formula & symmetry & system & method & remark & result & experiment \\
\hline
spinel MgRh2O4 & Fd-3m & - & PBE+U & - & calculated minimum direct band gap 1.153 eV & - \\
Zr4Cr4Si5P2 & I4/mmm & - & DFT (PBE) & - & average volume per atom 14.8 Å3/atom & - \\
GaAl2P3 & I-4m2 & lattice fixed to that of GaAl2As3 & PET-MAD-S 1.6 (machine-learned potential) & - & second-order elastic constant C44 53.08 GPa; Hill-averaged Poisson ratio 0.169; speed of sound (longitudinal, polycrystalline) 6.443 km s⁻¹; polycrystalline transverse sound velocity 4.067 km s⁻¹; Debye temperature (elastic) 469.3 K & - \\
YAg & Cmcm & - & r2SCAN meta-GGA & - & density ρ 6.636 g/cc; mean NN distance 3.021 angstrom; lattice constant a 3.716 angstrom; b-axis length 11.04 angstrom; lattice parameter c 4.798 angstrom; average of the 7 shortest interatomic distances from the Y site 3.094 angstrom & - \\
InGaAl2N4 & Pm & (010) in-plane biaxial strain of +2.4% & DFT (PBEsol) & - & lattice constant a 5.379 angstrom; b-axis length 3.172 angstrom; lattice parameter c 5.751 angstrom; density ρ 4.984 g/cc; mean NN distance 1.949 angstrom; smallest first-neighbour distance of nitrogen 1.890 angstrom & - \\
GaAl2N3 & Cm & lattice fixed to that of InAl2N3 & DFT (PBEsol) & - & electron effective mass m* 0.21 mₑ & - \\
thallium arsenic selenide & R3m & at p = 2 GPa & HSE06@PBE & - & calculated minimum direct band gap 0.783 eV & Tl3AsSe3 (R3m) at ambient pressure: band gap = 1.3 eV \\
WTaFe2 & Fm-3m & - & SevenNet-l3i5 (machine-learned potential) & - & lowest q = 0 optical phonon frequency ν_opt (minus sign if imaginary) 36.10 cm^-1 & - \\
ordered Si0.625Ge0.375 & P-43m & at p = 2 GPa & PBE+D2 & without LO-TO splitting & top zone-centre optical mode 491 cm^-1 & - \\
HfZr3Si4 & Pmma & on the lattice of HfTi3Si4 & DFT (PBEsol) & - & density of states N(E) averaged over approximately E_F ± 0.4 eV 0.391 states/eV per atom & - \\
MgFe3Hg3O8 & C2/m & - & PBE+U & - & average volume per atom 12.6 Å3/atom & - \\
Sc5Al2N7 & R-3m & - & WC & - & formation energy -2.07 eV per atom & - \\
MnFeNi2 & C2/m & +2% uniaxial strain along [100] & AM05 & not the ground state & density of states N(E) averaged over approximately E_F ± 0.2 eV 1.527 states/eV per atom; Fermi velocity averaged over the Fermi surface 2.186 10⁵ m/s; degree of spin polarisation around E_F 3.03 %; maximum spin magnetic moment on a single atom 2.222 μ_B & - \\
SbInSe2Te & R3m & - & PET-OMAD-S+D3(BJ) (machine-learned potential) & - & second-order elastic constant C44 19.03 GPa; Hill-averaged Poisson ratio 0.347 & - \\
PtNbS2Se2 & P3m1 & - & DFT (PBE) & - & density of states N(E) averaged over approximately E_F ± 0.2 eV 0.631 states/eV per atom & - \\
FeCoSn2 & P2_1 & - & DFT (PBEsol) & - & average volume per atom 15.3 Å3/atom & - \\